According to DFT (PBEsol), MgGeAs2 (space group No. 122) has a mass density of 4.157 g/cm3, a mean nearest-neighbor separation of 2.483 Å, a cell parameter a of 5.973 Å, a lattice parameter c of 11.05 Å and a ⟨d⟩ from the Ge site to its 4 NNs of 2.439 Å. At the HISS+SOC level, Na2HfSeO6 (space group R-3) shows a me* of 0.48 m0. According to r2SCAN meta-GGA, PdLaSb (space group No. 216) (remark: without LO-TO splitting) has a highest-frequency Γ mode without LO–TO splitting of 143 cm⁻¹. According to rev-vdW-DF2, Ag2Cs3I (space group No. 123) has a lowest zone-center optical phonon frequency (negative if imaginary) of 29.46 cm⁻¹. According to r2SCAN meta-GGA, CuPd2Nb (space group No. 123) has a net magnetic moment μ of 0.5 μB per atom. At the r²SCAN+D3(BJ)-ATM level, Li2InGaS4 (space group I-4) shows a calculated lowest direct band-gap energy E_dir of 3.147 eV. According to HSE06 hybrid DFT, TiHfSi (space group No. 69) has an E_f of -0.7 eV per atom. According to HSE06 hybrid DFT, SnGaYLa (space group No. 38) (same cell size and shape as LaYGaAl) has a density of states within about 0.2 eV of the Fermi energy of 0.653 states/eV per atom and an avg. Fermi velocity vF of 3.379 10⁵ m/s. According to MACE-MPA-0 (machine-learned potential), Mg2CdZnS4 (space group P-4m2) has a mean atomic volume of 23 Å³ per atom. At the HSE06 hybrid DFT level, GaHgBr (space group No. 156) shows a calculated band gap Eg of 0.7 eV. According to DFT (PBEsol), InBi (space group No. 123) (remark: without LO-TO splitting) has a highest-frequency Γ mode without LO–TO splitting of 81 cm⁻¹. According to HSE06+BSE, ThNF (space group No. 166) ((0001) biaxial strain, ε = +2.25%) (remark: doubtful) has an exciton binding energy (lowest direct state) of 0.535 eV and an index of refraction n at a wavelength of 589 nm accounting for electron-hole attraction of 2.343. At the r2SCAN meta-GGA level, NiAgSb2 (space group No. 164) shows an ab-plane electron-phonon resistivity at 300 K of 9.878 μΩ-cm, a ρc (phonon-limited, 300 K) of 20.55 μΩ-cm, a λ of 0.308 and an electronic MFP λe (T = 300 K) of 12.77 nm. According to GAM, InZnAgTi (space group No. 99) has an E_f of -0.1 eV per atom. According to r²SCAN+D3(BJ), V2S5 (space group No. 11) ((001) biaxial strain, ε = -0.5%) has a lowest zone-center optical phonon frequency (negative if imaginary) of 76.97 cm⁻¹. At the HISS+SOC level, AlIn3As2Sb2 (space group No. 156) (at p = 6 GPa) shows a calculated lowest direct band-gap energy E_dir of 0.448 eV. At the PET-OMat-S (machine-learned potential) level, InSb2Te (space group No. 2) shows a mean atomic volume of 31 Å³ per atom. According to r²SCAN+D3(BJ)-ATM, MoWTaAs3 (space group No. 146) (same cell size and shape as TaWMoP3) has a density of states within about 0.2 eV of the Fermi energy of 0.469 states/eV per atom. At the r2SCAN meta-GGA level, AlGa2In2As5 (space group No. 119) ((001) biaxial strain, ε = -0.8%) shows a strain energy of 1.034 meV per atom and an avg. in-plane stress (+ = tension) of -0.839 GPa. According to r²SCAN+SOC, VCuRh2 (space group No. 225) has an E_f of -0.3 eV per atom. According to HSE06 hybrid DFT, AlNiP (space group P-6m2) has a density of states within about 0.2 eV of the Fermi energy of 0.278 states/eV per atom and an avg. Fermi velocity vF of 10.23 10⁵ m/s. According to DFT (PBEsol), AlLuCO (space group No. 166) has a hole effective mass mh* harmonically averaged over directions of 0.397 m0, an isotropic shear modulus μ (Hill approximation) of 115.9 GPa, an E_VRH of 283.6 GPa, a C11 of 334.5 GPa and a C12 of 76.92 GPa. According to r2SCAN meta-GGA, Li3BrI2 (space group No. 139) has a highest Γ-point phonon frequency of the simulation cell of 269.2 cm⁻¹. According to DFT (PBEsol), WC-type RuB ((10-10) biaxial strain, ε = -1%) has a density of states within about 0.2 eV of the Fermi energy of 0.276 states/eV per atom, an avg. Fermi velocity vF of 6.657 10⁵ m/s, a strain energy of 4.571 meV per atom and an avg. in-plane stress (+ = tension) of -7.443 GPa. At the r²SCAN+rVV10 level, Ga2Al2Te3Se3 (space group Cm) (remark: without LO-TO splitting) shows a highest-frequency Γ mode without LO–TO splitting of 310 cm⁻¹. At the DFT-LDA level, PtSnSe4 (space group No. 74) shows an E_f of -0.4 eV per atom. According to DFT (PBEsol), ZnCdMgSeS2 (space group No. 5) has a longitudinal sound velocity vl (polycrystalline) of 4.619 km s⁻¹, an isotropic aggregate VS of 2.215 km s⁻¹ and a Debye temperature from elastic wave velocities of 260.3 K. According to r²SCAN+rVV10, Hf2VS3Se3 (space group P3m1) has a mean atomic volume of 22 Å³ per atom. According to rev-vdW-DF2, BSe (space group No. 166) (at p = 1 GPa) (remark: without LO-TO splitting) has a highest-frequency Γ mode without LO–TO splitting of 1033 cm⁻¹. According to r2SCAN meta-GGA, Zn2Cd2S3Te (space group No. 160) ((0001) biaxial strain, ε = -2%) has a lowest zone-center optical phonon frequency (negative if imaginary) of 20.78 cm⁻¹. According to r2SCAN meta-GGA, In4Si3GeO14 (space group No. 6) (remark: without LO-TO splitting) has a highest-frequency Γ mode without LO–TO splitting of 1069 cm⁻¹. At the r2SCAN meta-GGA level, LaHS2 (space group No. 11) (-3% [100] uniaxial strain, lateral dimensions fixed) shows a calculated lowest direct band-gap energy E_dir of 2.737 eV.